{"formula": "P4₁2₁2 Ti₅Si₄(001) deposited on Pnma sodium pentasulfide (001)", "xc": "r2SCAN+rVV10", "remark": "this method failed a lab check: work of separation", "work of separation [J m⁻²]": 2.52}
{"formula": "P6₃/mmc tungsten diselenide (0001) deposited on Fm3̄m tin telluride (110), fit 2", "xc": "r2SCAN+rVV10", "work of separation [J m⁻²]": 0.295, "shortest nearest-neighbor distance across the interface [Å]": 3.59, "dipole-induced potential shift at the interface [eV]": -0.0549}
{"formula": "I4/mmm CsAuCl3(100) on C2/m Ca3V2O8(100)", "xc": "r2SCAN+rVV10", "work of separation [J m⁻²]": 0.466, "shortest nearest-neighbor distance across the interface [Å]": 2.77, "dipole-induced potential shift at the interface [eV]": -0.280}
{"formula": "P6₃mc cadmium selenide (101̄0) deposited on I4̄ boron arsenate (100)", "xc": "r2SCAN+rVV10", "work of separation [J m⁻²]": 0.503, "shortest nearest-neighbor distance across the interface [Å]": 2.34, "dipole-induced potential shift at the interface [eV]": 0.184}